Formula  Symmetry  Case  Method  Remark  Surface energy per unit area [J/m²]
CuGePSe(11-20) surface  R3m  5.8 Å film  DFT (r2SCAN)  -  0.62
PdAuCuSn2(11-20) surface  P3m1  4.4 Å film  MACE-MPA-0 (machine-learned potential)  -  0.54
ZnBi2F8(010) surface  C2/m  7.3 Å film  r2SCAN+D3(BJ)  -  0.53
MnFe3PtPd  Pmm2  (110) surface, 8.5 Å film  DFT (r2SCAN)  -  1.81
TaNb10  C2/m  (110) surface, 9.6 Å film  hybrid DFT (HSE06)  doubtful: it includes the strain energy of another functional's geometry  2.52
SrRh2Zn2(100) surface  I4/mmm  4.3 Å film  hybrid DFT (HSE06)  doubtful: it includes the strain energy of another functional's geometry  1.06
Ta2WN3(11-20) surface  P-6m2  4.4 Å film  DFT (r2SCAN)  -  2.97
monoclinic Sr2ScSbO6(010) surface  -  11.4 Å film  WC  doubtful: it includes the strain energy of another functional's geometry  1.45
Ta2VMo3(110) surface  P4/mmm  8.9 Å film  PET-MAD-S 1.6 (machine-learned potential)  -  2.83
NbAu4(101) surface  I4/mmm  8.6 Å film  rev-vdW-DF2  doubtful: it includes the strain energy of another functional's geometry  1.66
PdAuAg4(100) surface  C2/m  17.0 Å film  DFT (r2SCAN)  -  1.10
Mg3Sc4Hf  P4/mmm  (110) surface, 6.8 Å film  DFT (PBEsol)  -  1.23
NiCu3(100) surface  I4/mmm  5.3 Å film  PET-OMat-S (machine-learned potential)  -  1.84
MgGa2(0001) surface  P63/mmc  3.4 Å film  DFT (PBEsol)  -  1.52
K2AgVS4(010) surface  Fddd  6.4 Å film  DFT (r2SCAN)  -  0.22
NiAu6Cu5  Immm  (001) surface, 11.9 Å film  HSE03  doubtful: it includes the strain energy of another functional's geometry  1.12
CoNi2Zn(10-10) surface  R-3m  5.1 Å film  DFT (r2SCAN)  -  2.01
Ir3Al4(0001) surface  R-3m  20.2 Å film  DFT (r2SCAN)  -  1.73
Rh3Ni(111) surface  Pm-3m  4.3 Å film  DFT (r2SCAN)  doubtful: it includes the strain energy of another functional's geometry  2.04
SrMgGe3  Cmcm  (001) surface, 6.1 Å film  PET-MAD-S 1.6 (machine-learned potential)  -  0.77
Sc5Pd4Zn(110) surface  P4/mmm  6.9 Å film  DFT (r2SCAN)  -  1.33
YAgS2(11-20) surface  P3m1  10.0 Å film  DFT (LDA)  doubtful: it includes the strain energy of another functional's geometry  0.73
LaTa2Fe3  P4/mmm  (110) surface, 8.6 Å film  r2SCAN+rVV10  doubtful: the reference from which the result counts may be unsound  1.68
YScInN3(010) surface  Pmmn  11.8 Å film  LAK  doubtful: it includes the strain energy of another functional's geometry  0.90